DFT results

Compound & Space group & System & Theory & Remark & Result \\
\hline
Si$_{36}$F$_{8}$O$_{68}$ model of FSG (SiOF) containing 7 atom % F & - & one H2O molecule, most stable location in one simulation box, center-to-nearest-atom distance in undisturbed glass: 2.63 Å, shortest contact: H···O 2.01 Å & r2SCAN on r2SCAN+rVV10 geometries & not checked against measurements; the glass is a bond-switching model & incorporation energy E$_{inc}$ (free-gas reference, negative means bound) -0.37 eV \\
W & Im-3m & Al on W's site & LAK + defect scattering theory & spin-orbit coupling would change it & residual resistivity per atomic percent in the dilute limit 12.1 μΩ cm per at.% \\
O interstitial in 3:1:1 (In:Ga:Zn) amorphous In-Ga-Zn oxide & - & at a site where it relaxes in charge state 0 to a peroxide ion, with O–In bonds of 2.26, 2.29 and 2.31 Å on one O and 2.27 and 2.28 Å on the other & HSE06 & a learned potential made the glass; not checked against measurements, and a related check on crystals missed; the RPA puts such levels lower in energy; one site in one model & transition level (2-/0) below E$_{c}$ 0.18 eV \\
gas-phase reaction Zr(NiPr2)(OMe)3 → ZrH(OMe)3 + iPrN=CMe2 & - & - & PBE0-D3(BJ) & - & imaginary frequency of the transition state (absolute value) 126 cm^-1; C-H distance of the breaking bond at the TS 2.028 Å; Zr-N distance of the breaking bond at the TS 2.439 Å; forming Zr-H bond length in the transition state 1.937 Å \\
hydroxylated monoclinic HfO$_{2}$($\bar{1}$11) (2.3 terminal OH and 2.3 bridging OH per nm²) with adsorbed SiH$_{3}$Cl & - & molecular adsorption, coverage 0.76 nm⁻² & r2SCAN+rVV10 & partly dissociated, with a bond stretched by over 18%; at best metastable, as a reacted form is lower in r2SCAN+rVV10 & deformation energy of the surface 1.29 eV; distortion energy of the adsorbate, E$_{dist}$,ads 2.96 eV; interaction energy of the strained adsorbate and surface in the distortion/interaction analysis -5.73 eV; nonlocal dispersion contribution to the adsorption energy -0.35 eV; change in vibrational zero-point energy (ZPE) due to adsorption 0.09 eV; highest adsorbate harmonic frequency 2316 cm^-1 \\
InGaZnO$_{4}$ (amorphous) & - & O atom (neighbours Zn at 1.97 Å (which has 4 O), Ga at 2.01 Å (6 O), In at 2.11 Å (5 O), In at 2.54 Å (5 O)), quenched, defect-free, sample ID 5, 1 eV broadening applied, energy calibrant: measured ZnO peak & r2SCAN with a full core hole & such values missed their lab check; a learned potential made the glass & E$_{peak}$ (O K-edge XAS, peak 5 of 5) 546.1 eV \\
vapor-phase MoCl$_{2}$(CO)$_{2}$ splitting into neutral MoCl$_{2}$(CO) and CO fragments & - & - & ωB97M-V//ωB97X-D3(BJ) & not checked against measurements; a ground state's spin is unsure & bond strength (BDE, 0 K) 1.56 eV \\
ion-pair production in the gas phase (e + Zr(OH)$_{3}$ → Zr(OH)$_{2}$⁺ + OH⁻ + e) & - & - & B2GP-PLYP-D3(BJ)//ωB97X-D3(BJ) & not checked against measurements & thermochemical onset at 0 K 10.13 eV \\